Q: What does r2SCAN give for BiSi2O4 (C2, no. 5)?
A: The magnetisation is 0.00 T, the size of the spin polarisation at Fermi level is 0.00 % and the lead of parallel spins over the best other order is -17 meV per magnetic atom.

Q: What does r²SCAN+U give for MnSr3O5 (C2/c, no. 15) (remark: the magnetic order is undecided)?
A: The net magnetic moment is 0.11 μB per atom.

Q: What does r2SCAN give for the Ni3Mo4Si5 (100) surface (Amm2, no. 38) (NSP calculation)?
A: The surface energy is 1.64 J/m².

Q: What does r2SCAN give for CoPN2 (Fdd2, no. 43)?
A: The largest atomic moment is 1.82 μB, the magnetisation is 0.62 T and the lead of parallel spins over the best other order is 55 meV per magnetic atom.

Q: What does PBEsol give for ThTe2 (Pnma, no. 62)?
A: The density is 8.90 g/cm³, the energy above competing phases is 21 meV/atom and the states at Fermi level is 0.06 per eV per atom.

Q: What does r²SCAN+rVV10 give for ZnGe3Sb2 (Pmma)?
A: The volume is 26.2 Å³ per atom.

Q: What does r2SCAN give for Cu2Ti2O5 (P-1)?
A: The density is 3.56 g/cm³, the energy above competing phases is 98 meV/atom and the cohesive energy is 5.77 eV/atom.

Q: What does r²SCAN+rVV10 give for FeIrGa (C2/m)?
A: The net magnetic moment is 1.03 μB per atom.

Task: estimate the r²SCAN+rVV10 result for CsFr2Sb (Fm-3m, no. 225).
Answer: volume 49.1 Å³ per atom

Q: What does HSE06 give for Be3Mg2Cs2F12 (P213, no. 198)?
A: The calculated least direct gap is 9.96 eV.

Q: What does r²SCAN+U give for Ni3P2O8 (Cmce, no. 64)?
A: The shear modulus is 88 GPa and the Young's modulus is 225 GPa.

Task: estimate the r2SCAN result for AlRuMnV (F-43m, no. 216).
Answer: net magnetic moment 0.25 μB per atom